First-principles data

PbZnSSe [P3m1] by TM => hole mass (harmonic mean over directions) 0.910 m_e
TaRuAs [F-43m] by r2SCAN+rVV10 => hole mass (harmonic mean over directions) 0.613 m_e
Al2Si2O7 [C2/m] by r²SCAN (remark: doubtful) => hole mass (harmonic mean over directions) 1.898 m_e
Cs2HgSe [Fm-3m] by mTASK (remark: doubtful) => hole mass (harmonic mean over directions) 1.658 m_e
Rb2Ca2SbBi [P4mm] by r²SCAN (remark: doubtful) => hole mass (harmonic mean over directions) 2.632 m_e
K2TlGaSe6 [Cm] by LDA (remark: doubtful: the gap is so narrow that the bands may be inverted) => hole mass (harmonic mean over directions) 0.295 m_e
KLi2SbS4 [I-42m] by PBEsol => hole mass (harmonic mean over directions) 2.080 m_e, shear modulus (Hill average) 14.31 GPa, Young's modulus (Hill average) 36.48 GPa, elastic constant C11 54.94 GPa, elastic constant C12 25.02 GPa, elastic constant C13 17.96 GPa
ordered Ga0.8Al0.2P0.4As0.6 [R3m] by r²SCAN => hole mass (harmonic mean over directions) 0.186 m_e
Be3ZnAt8 [C2] by optB86b-vdW => hole mass (harmonic mean over directions) 0.620 m_e
Sc2CF2 [R-3m] by LDA (remark: doubtful) => hole mass (harmonic mean over directions) 1.061 m_e
YAlCO [R-3m] by r²SCAN => hole mass (harmonic mean over directions) 0.407 m_e
K3Sr3P2Sb [P-62m] by mBEEF (remark: doubtful) => hole mass (harmonic mean over directions) 1.177 m_e
Ga3ScO6 [R-3] by PBEsol => hole mass (harmonic mean over directions) 1.832 m_e, shear modulus (Hill average) 53.11 GPa, Young's modulus (Hill average) 145.4 GPa, elastic constant C11 269.0 GPa, elastic constant C12 164.7 GPa
ordered Cs1.5Rb0.5AuP [Pm] by LDA => hole mass (harmonic mean over directions) 0.881 m_e
Mg2Cd3HgSe6 [P3m1] by AM05 => hole mass (harmonic mean over directions) 0.200 m_e
Li2ZnCl2Br2 [Cmmm] by PBEsol+D3(BJ) => hole mass (harmonic mean over directions) 0.699 m_e